Si7C5 [Pmc21] was studied in HSE06, where its formation energy equals -0.04 eV per atom.